{"compound": "V_As near the Al0.25Ga0.75As/GaAs(001) interface, with the Al0.25Ga0.75As pseudomorphic", "system": "5.0 Å into the Al0.25Ga0.75As from interface 1, at a site bonded to 1 Al + 3 Ga", "method": "HSE06 hybrid DFT", "remark": "one site in one model; the defect moves or rebonds away from this site; includes a wider rearrangement of the stack; not converged with the cell's size; this method missed its lab check", "E(-1/-3) − E_V, with E_V of GaAs [eV]": 1.07, "(-1/-3) charge transition level below the CBM of GaAs [eV]": 0.17, "E(-1/-3) − E_V, with E_V of Al0.25Ga0.75As [eV]": 1.21, "(-1/-3) charge transition level below the CBM of Al0.25Ga0.75As [eV]": 0.36}
{"compound": "V_As defect in the vicinity of the interface between HfO2 and the Ga-terminated (001) surface of GaAs", "system": "7.6 Å into the GaAs from interface 1, the upper cation-terminated (001) face of GaAs against HfO2, at a site bonded to 4 Ga", "method": "r2SCAN meta-GGA", "remark": "one site in one model; one charge is only metastable; includes a wider rearrangement of the stack; the same calculation in HSE06 missed its lab check", "E(-1/-2) − E_V, with E_V of GaAs [eV]": 1.05}
{"compound": "an O vacancy near the interface of Al2O3 on As-terminated GaAs(001)", "system": "2.5 Å into the amorphous Al2O3 from interface 1, the upper As-terminated (001) face of GaAs against Al2O3, at a site bonded to 3 Al", "method": "TASK", "remark": "one site in one model; one charge is only metastable; the same calculation in HSE06 missed its lab check", "E(+1/0) − E_V, with E_V of GaAs [eV]": -0.90}